Calculated properties

With r2SCAN meta-GGA, we obtain for F solute at the Σ5(310)[001] STGB in fcc Ir (most stable interstitial site that displaces no host atom, one solute atom per 0.94 nm²) (remark: this method missed its lab check) a segregation energy relative to a substitutional site in bulk Ir (negative = favorable segregation) of -0.74 eV.